Calculated properties

At the PET-OMAD-S (machine-learned potential) level, SrCa5V4O14 [Amm2] shows a highest zone-center phonon frequency of the computed cell of 813.0 cm^-1.
At the r2SCAN+D3(BJ) level, an atomically thin sheet of AgInP2Se6 [P-31c, no. 163] (2 layers) shows a computed band gap of 1.2 eV.
According to r2SCAN+rVV10, As_Hg in stannite Cu2HgGeS4 [I-42m, no. 121] (1 in 4) (remark: doubtful) has a net spin magnetization integrated over the cell of 0.185 Bohr magnetons and a maximum site-projected spin moment of 0.064 Bohr magnetons.
At the r2SCAN+D3(BJ) level, the (100) surface of YPdBC [P4/nmm] (5.6 Å film) shows an electronic DOS in a window of about ±0.2 eV centered on the Fermi energy of 0.318 states/eV per atom.
At the HSE06 level, the (100) surface of NaLiTe [Pnma] (11.4 Å film) shows a computed band gap of 2.4 eV.
According to PBEsol, Co2Pd2Ni5 [C2/m, no. 12] has a bulk modulus B0 of 221 GPa.
At the MS1 level, the (110) surface of Mg5Rh4Pd [P4/mmm] (8.8 Å film) shows a work function Φ of 4.3 eV.
At the r2SCAN+rVV10 level, Zr2Pd3NiAl2 [P3m1, no. 156] shows a ΔEf of -0.8 eV/atom.
According to r2SCAN, Sr2Pd2Zn3 [C2/m, no. 12] has an electronic DOS in a window of about ±0.2 eV centered on the Fermi energy of 0.405 states/eV per atom.
According to r2SCAN, neutral Vac_Cd in a sheet of CdZn2Se3 (36-atom cell) has a height difference Δz between the highest and lowest atoms of 3.265 Å and a displacement d_max of the most displaced host atom of 0.392 Å.
At the optB88-vdW level, Ag3AuSn4Sb4 [P-43m, no. 215] shows a cell volume per atom of 27 A^3/atom.
According to PBEsol, Na_La in zircon-type LaVO4 (1 in 6) has a lattice parameter a of 7.419 Å, a cell length c of 6.509 Å, a ⟨dNN⟩ (dopant site, 8-fold coordination) of 2.547 Å and a relative variation of the volume per atom of -0.023 %.
According to PBEsol, neutral Vac_Se in YSeF [P4/nmm, no. 129] (24-atom cell) has a computed widest DOS gap near the Fermi level EF of 1.286 eV and a computed E_gap (HOMO-LUMO) of 0.000 eV.
According to optB86b-vdW, Ni3Ti-type TiPt3 (remark: doubtful: it includes the strain energy of another functional's geometry) has a ΔEf of -0.9 eV/atom.
According to HSE06, Bi_Mo in Y2Mo2O7 [Fd-3m, no. 227] (1 in 8) has a net spin magnetization integrated over the cell of 13 Bohr magnetons and a maximum site-projected spin moment of 1.649 Bohr magnetons.
According to PBEsol, Ru_Zn in Zn2SiO4 [I-42d, no. 122] (1 in 16) (remark: doubtful: a missing or small moment may come from starting with too little spin, or none) has a net spin magnetization integrated over the cell of 2 Bohr magnetons.